Computed values

crystal & symmetry & functional & magnetic moment [μB per atom] \\
\hline
CdFeMo2O8 & P2 & r2SCAN+U & 0.00 \\